DFT results

A neutral vanadium-site vacancy in low-temperature O$_{5}$V$_{3}$ was studied in r2SCAN+U, where its change in total supercell magnetisation on introducing a vacancy equals -5 Bohr magnetons.

A neutral O vacancy in DyAgO2 (R-3m) was studied in DFT-r2SCAN (remark: 4f moments left out), where its change in total supercell magnetisation on introducing a vacancy equals 0.00 Bohr magnetons.